Simulation summary

Calculations on the transition state of the gas-phase reaction Hf(CH3)2Cp2 + Si(OH)2(OSiH3)2 → Hf(OSi(OH)(OSiH3)2)(CH3)Cp2 + CH4 (singlet path; second reactant: a molecular model of a geminal silanol; surface modeled: silica) with ωB97X-D3(BJ) yield a H···C separation in the nascent bond of 1.55 angstrom and a forming-bond H-C Mayer BO of 0.31.